First-principles data

r²SCAN+rVV10 run on fluorinated (001)-oriented m-HfO2 slab with 7.6 bridge-bonded F atoms per nm², Cl atom (in ClF2; bonded to 2 F, and to O of the surface) of reacted ClF3 (split into ClF2 (on O) and F (on Hf)), surface coverage 0.95 nm⁻² (remark: one of several forms of this termination; the surface is metastable, as it has a lower form; other products may be lower) finished: distance from Cl to its nearest bonded F neighbour = 1.65 Å, longest Cl–F bond length = 1.71 Å, Cl–O bond length to the surface = 1.85 Å, z coordinate relative to the highest non-hydrogen atom of the slab without adsorbate = 1.6 Å
r²SCAN+rVV10 run on capacitor at V = 0 (film: wurtzite Ga0.67Sc0.33N (0001), both electrodes: NiAl (001) with Ni termination), 8 cation planes thick, ordered alloy with zigzag chains of the rarer cation, CsCl-type NiAl strained to fit the film, abrupt single-domain model, at the interface that the polarization points away from (remark: not checked against measurements) finished: Sc(film)–Ni(electrode) contacts per unit interface area = 9.4 per nm², d_min(Sc_film–Ni_electrode) = 2.66 Å, ⟨d⟩ of Sc(film)–Ni(electrode) contacts = 2.98 Å
rev-vdW-DF2 run on pristine Cu(110), ordered monolayer of the amine C8H19N (R-NH2 → RNH2*, R = octyl), 5.58 molecules/nm², 1 per cell (remark: this kind of calculation missed its lab check; such tilts were far too large) finished: chain tilt angle from the surface normal = 4 deg
PBEsol + Landauer transport run on Mn substituting for Ni at the Σ5 (210)[001] symmetric tilt grain boundary in CsCl-type NiAl, 2.73 solute atoms per nm² (remark: the same calculation in r2SCAN missed its lab check on pure metals' clean boundaries; what a magnetic solute adds depends strongly on the functional; may not be converged) finished: spin-resolved specific resistance (spin up) = 1.51 fΩ m², AR_↓ = 2.99 fΩ m²
r²SCAN-D4//ωB97X-D3(BJ) run on gaseous Cr(CO)4(PH3), name: tetracarbonyl(phosphine)chromium (remark: not checked against measurements) finished: EA (vertical) = 1.64 eV, EA_ad = 1.97 eV, vertical detachment energy of the anion = 2.19 eV
r²SCAN-D4//ωB97X-D3(BJ) run on gas-phase dissociative electron attachment e⁻ + IrCp(NCMe) → Ir(NCMe)⁻ (rearranged) + Cp, NCMe: acetonitrile (remark: not checked against measurements; a ground state's spin is unsure) finished: thermochemical reaction threshold ΔE(0 K) = 3.41 eV
PBEsol on HSE06 geometries run on hexagonal La2O3, pair made of a hafnium-for-lanthanum substitution and a zirconium-for-lanthanum substitution (HfLa–ZrLa), charge +1, spin 1/2, about Cs symmetry, nucleus: O with 1 Zr at 2.05 Å and 3 La at 2.44 to 2.80 Å, part of the defect, 2.05 Å from the atom with the most spin (remark: this charge is never the stable one) finished: ¹⁷O hyperfine coupling (Axx + Ayy + Azz)/3 = -9.34 MHz, A_dip(¹⁷O) (A∥ = A_iso + 2A_dip) = -1.40 MHz, ¹⁷O quadrupole coupling constant = 0.81 MHz, integrated spin magnetization in the atom's Voronoi volume = 0.015 electrons
r²SCAN+rVV10 run on As2Se3 with an amorphous structure, one CO2 molecule, guest in the most stable position of one cell, its centre 2.37 Å from the nearest atom of the empty glass, nearest guest–host pair O–As at 2.97 Å (remark: not checked against measurements; a learned potential made the glass) finished: solution energy (relative to the free gas, negative if bound) = -0.09 eV, zero-point energy correction to the solution energy = 0.02 eV
RPBE on r²SCAN+rVV10 geometries run on one gallium atom on an unsupported 1T-HfSe2 monolayer with two selenium vacancies, one on each side, at the closest possible distance (remark: the same calculation in r2SCAN+rVV10 missed its lab check; may not be converged; the empty opening is metastable) finished: penetration transition-state energy vs. free atom = -1.47 eV, saddle-point energy for permeation through the sheet, relative to an adatom on the pristine sheet = 0.32 eV
r2SCAN run on a-InGaZnO (In:Ga:Zn = 3:1:2), In atom (bonded to 5 O; to 6 O without the defect; 3.72 Å from the defect) at an O vacancy with one H 2.0 Å away (charge -1; as H on metal; the missing O was bonded to 3 In; the metals nearest to the vacant site are In at 1.7 Å, In at 1.7 Å, In at 2.2 Å, Ga at 3.6 Å and Ga at 3.6 Å) (remark: such values missed their lab check, which had only other elements; a learned potential made the glass; metals trap two of the electrons, and in HSE06 such forms are almost never as stable as charge +1) finished: QCC C_Q for In-115 = -333 MHz, EFG asymmetry parameter η = 0.56
PBE0-D3(BJ)//ωB97X-D3(BJ) run on insertion reaction CoCl2 + SiF2 → Co(SiClF2)Cl in the gas phase (remark: the same calculation in ωB97M-V missed its lab check on transition metals' reaction enthalpies; a ground state's spin is unsure) finished: ΔH_rxn at 298 K = -106.0 kJ/mol
LAK on r²SCAN geometries run on a-In-Ga-O (cation ratio In:Ga = 1:1), O atom (bonded to 2 In and 1 Ga; 3.24 Å from the defect) (the lower in coupling of 2 such) at an O vacancy (charge +2; the missing O was bonded to 1 In and 2 Ga; nearest metals In at 2.4 Å, Ga at 2.9 Å, In at 3.3 Å, Ga at 3.4 Å and Ga at 3.5 Å) (remark: such values missed their lab check; a learned potential made the glass; includes a lasting rearrangement of the glass) finished: ¹⁷O quadrupole coupling C_Q (eQV_zz/h) = 5.21 MHz
rev-vdW-DF2 run on the reaction ZrCp2Cl2* → ZrCpCl2* + (Cp)* on Al-terminated D023-ZrAl3(110) (remark: this method missed its lab check; DFT didn't follow the whole path) finished: activation barrier relative to the adsorbed reactant = 1.18 eV, saddle-point energy with respect to the gaseous reactant = 0.19 eV
r²SCAN on r²SCAN+rVV10 geometries run on amorphous MgSiO3, reaction Mg-O + H2 → Mg-H + H-O of one molecule with one Mg-O bond, mean over 3 typical bonds (remark: barely checked against measurements; a learned potential made the glass; probably about 0.2 eV too low, to judge by coupled cluster on molecules; the search is unsure in glasses with a metal; many such bonds gave no path; at some sites the attacked bond doesn't fully break; at some sites a higher saddle may lie on the way) finished: reaction barrier measured from the free molecule and the empty glass = 2.39 eV
RPBE//rev-vdW-DF2 run on Ni(dmap)2 adsorbed on Ni/Si-terminated NiSi(111) precovered with 7.8 Ni per nm², 1.54 nm² cell, dmap: 1-dimethylamino-2-propoxide (remark: the same calculation in rev-vdW-DF2 missed its lab check on clean surfaces; an adsorbed state may be short-lived; the clean surface was searched harder than the layer; it binds differently on the clean surface) finished: ΔΔE_ads vs. clean surface (positive = weaker binding) = 1.79 eV
r²SCAN+rVV10 run on amorphous SiOCN with 11 at.% H (Si40O40N18C10H14 model), reaction Si-O + HCl → Si-Cl + H-O of one molecule with one Si-O bond, scission of a representative 1.62 Å bond, with 3 O and 1 N around the attacked silicon and 2 Si subtending 120° at the leaving oxygen (remark: the glass is a bond-switching model; the attacked bond doesn't fully break) finished: ZPE-corrected minus uncorrected reaction energy (both measured from the free gas and the empty glass) = 0.13 eV
HSE06 run on 4H-SiC, vanadium-for-silicon substitution, 4H polytype, charge -1, spin 1, on the quasi-cubic site of Si, about C3v symmetry, nucleus: Si with 4 C at 1.85 to 1.91 Å, 3.05 Å from the atom with the most spin, mean of 3 alike finished: integrated spin magnetization in the atom's Voronoi volume = 0.007 electrons, PAW-sphere s spin population of the atom = 0.004 electrons, l = 1 component of the spin population in the atom's PAW sphere = 0.003 electrons
LDA on r²SCAN+rVV10 geometries run on ferroelectric Pca2_1 ZrO2(001) film sandwiched between V-terminated VN(111) electrodes under short-circuit conditions, 8 cation layers thick, VN (NaCl structure) strained to the film's in-plane lattice, single-domain state, abrupt interfaces, polarization zero at cubic fluorite (remark: not checked against measurements; the electrode is strained by up to 5.0%) finished: electric field in the film perpendicular to the interfaces (positive in the polarisation direction) = 2.1 MV/cm
r²SCAN molecular dynamics run on clean Si(100)-p(2×2) buckled-dimer surface after addition of 3.4 HBr per nm², recoil ejection of SiBr from the surface, T = 0 K, supercell area 1.18 nm², outward normal recoil of the whole SiBr species, with its Si atom 2.07 Å deeper than the topmost atom and 3 Si–Si bonds to the surface (remark: this method missed its lab check on differences between elements' cohesive energies; a weaker kick already tears the group apart; the threshold for a recoil of one of its atoms alone could be quite different) finished: min. recoil energy required for ejection = 18.5 eV, recoil threshold in units of the frozen-atom removal energy = 2.89
PBEsol run on cubic BN (space group F-43m, No. 216), V_{B}-mediated La_{B} diffusion, path: the lowest for long-range travel, charge -3 (remark: not checked against measurements) finished: migration barrier = 4.71 eV, activation volume for migration (positive when the barrier increases with pressure) = 0.3 Å^3, dE_m/dε for in-plane biaxial strain, (001) plane (ε > 0 in tension, min. over orientations) = -134 meV/%, strain derivative of the migration barrier for biaxial strain in the (001) plane (tensile positive), maximum over orientations = 191 meV/%, minimum strain derivative of the migration barrier over orientations, uniaxial stress along [110] (tensile strain positive) = -154 meV/%, maximum strain derivative of the migration barrier over orientations, uniaxial stress along [110] (tensile strain positive) = 179 meV/%
harmonic transition-state theory on RPBE//rev-vdW-DF2 run on Cl loss from SiCl2N(CH3)2* to give SiClN(CH3)2* and Cl* on the Si-terminated (210) facet of HfSi (axis convention b < c < a) finished: log10(k1/s⁻¹), forward step, T = 200 °C = 12.5, log10(k1/s⁻¹), forward step, T = 300 °C = 12.5, log10(k1/s⁻¹), forward step, T = 400 °C = 12.5, 300 °C reverse rate constant per site at unit coverages, log10(k/s⁻¹) = 7.2
r²SCAN+rVV10 run on YF3(010) with one added YF3 unit, reaction Y(CH3)3* → Y(CH3)3(g) at the added Y atom (originally bonded to 6 F), 1.66 nm² cell (remark: not checked against measurements) finished: etch product desorption energy = 2.68 eV
ωB97M-V//ωB97X-D3(BJ) run on the gas-phase ion-pair formation e⁻ + AsH(NMe2) → AsH⁻ + NMe2⁺ (rearranged) + e⁻ (remark: not checked against measurements) finished: thermochemical reaction threshold ΔE(0 K) = 7.05 eV
r²SCAN ΔSCF run on a-Ga-Zn-O (cation ratio Ga:Zn = 2:1), Ga atom (with a share of the trapped electrons; neighbours O at 1.88, 1.98 and 2.03 Å; nearest metal Ga at 2.43 Å; 1.42 Å from the defect) at an O vacancy (charge 0; the missing O was bonded to 2 Ga and 1 Zn; nearest metals Ga at 1.4 Å, Ga at 1.7 Å, Zn at 2.3 Å, Ga at 3.1 Å and Ga at 3.1 Å) (remark: not checked against measurements; a learned potential made the glass) finished: Ga 2p core-level binding energy shift relative to the Ga average in the defect-free film = 0.00 eV
PBEsol on HSE06 geometries run on SiO2/4H-SiC(11-20) stack, O vacancy (charge +1; spin moment 1 μB; 0.6 Å into the amorphous SiO2 from the interface; nearest its centre are Si at 1.5 Å, Si at 1.6 Å and O at 2.2 Å) in a stack (remark: atoms' shifts narrowly missed their lab check; one small model of the interface) finished: defect-induced initial-state Si 2p core-level shift for one atom 1.5 Å from the defect center = 0.97 eV, defect-induced initial-state Si 2p core-level shift for one atom 1.6 Å from the defect center = 0.71 eV, defect-induced initial-state O 1s core-level shift for one atom 2.2 Å from the defect center = 1.33 eV, defect-induced initial-state O 1s core-level shift for one atom 2.3 Å from the defect center = 0.85 eV, defect-induced initial-state C 1s core-level shift for one atom 2.6 Å from the defect center = 0.90 eV, defect-induced initial-state O 1s core-level shift for one atom 2.8 Å from the defect center = 0.70 eV
LC-ωPBE-D3(BJ)/SMD//B3LYP-D4 run on breaking of the Sc-O bond in a cluster model of Sc2O3, ScCl2(H2O)-OSc(OH)2(H2O), on reaction with H3PO4 in the aqueous phase, 3 additional explicit waters, etchant concentration 1 mol/L, via initial coordination of the entering group to the metal (remark: this method missed its lab check; the change with temperature is unreliable; the metal has fewer neighbors than in many solids, so may react far more easily than its film; the metal may hold too few waters; ωB97M-V's barriers on metals are below measured ones; forms with a further bridge, which can be much lower, were left out) finished: common logarithm of the transition-state theory (TST) rate per bond per second in 1 molar etchant at 80 °C = 6.1, common logarithm of the transition-state theory (TST) rate per bond per second in 1 molar etchant at 160 °C = 7.1
HISS run on Al-on-Hf substitutional defect near the amorphous HfO2/amorphous Al2O3 heterointerface, at a depth of 5.5 Å in amorphous HfO2 from interface 2, 6-fold coordinated by O (remark: one site in one model; involves a charge at which the stack's own anions bond to each other; the same calculation in HSE06 missed its lab check) finished: Et − Ev (+1/-1), a-HfO2 = 1.60 eV
ωB97X-D3(BJ) run on the gas-phase ligand exchange SiH2I2 + Al(CH3)2Cl → SiHClI2 + AlH(CH3)2 finished: Si-Cl bond length in the first product (bond formed by the reaction) = 2.03 Å, Mayer's bond order for the new silicon-chlorine bond in the first-listed product = 1.21, Hirshfeld charge q(Si) in the first product = 0.25 e, distance between the newly bonded Al and H atoms in the second product = 1.59 Å, Mayer bond order (MBO) of the newly formed Al–H bond in the second product = 0.94, net charge on Al in the second product from Hirshfeld population analysis = 0.55 e
PBEsol on HSE06 geometries run on zinc blende InP, pair made of a magnesium-for-indium substitution and a phosphorus monovacancy (MgIn–VP), charge +1, spin 1/2, about C3v symmetry, nucleus: In with 4 P at 2.55 to 2.59 Å, 4.03 Å from the atom with the most spin, mean of 3 alike (remark: this charge is never the stable one) finished: integrated spin magnetization in the atom's Voronoi volume = 0.006 electrons
rev-vdW-DF2 run on CH3CH2I adsorbed on Mo(110) precovered with 1.7 PhEt per nm², 1.75 nm² cell, PhEt: ethylbenzene (remark: this method missed its lab check on clean surfaces; the search may have missed a lower arrangement of the layer) finished: adsorption energy E_ads (negative = bound) = -1.29 eV
r²SCAN ΔSCF on r²SCAN+rVV10 geometries run on pristine AlN (10-10) facet, Ti atom (in C6H18N3Ti; bonded to 3 N, and to 2 N of the surface) of the adsorbed product of the step Ti(NMe2)4 → Ti(NMe2)3* + NMe2*, surface coverage 1.08 nm⁻² (remark: its lab check passed, but had no case like this; its calibration, in a metal, may not carry over; the product may have lower forms; less sure, as electrons probably drifted into a level that the hole pulls down; less sure for a transition metal in a compound) finished: Ti 2p3/2 binding energy (referenced to the vacuum level of the adsorbate-free surface, calibrated to one measured line) = 461.40 eV
RPBE on rescaled r²SCAN geometries run on cubic OsAl (space group Pm-3m, No. 221), unsupported (111) film with a thickness of 1.12 nm, made, thickness 13 atomic layers, two Al-terminated surfaces, T = 300 K, I ∥ [1-21] (remark: not checked against measurements) finished: conductance per unit width in the ballistic limit (Fermi energy shifted by -0.2 eV) = 11.8 G₀/nm, conductance per unit width in the ballistic limit (Fermi energy shifted by -0.1 eV) = 12.1 G₀/nm, conductance per unit width in the ballistic limit (Fermi energy shifted by +0.1 eV) = 9.83 G₀/nm, conductance per unit width in the ballistic limit (Fermi energy shifted by +0.2 eV) = 9.79 G₀/nm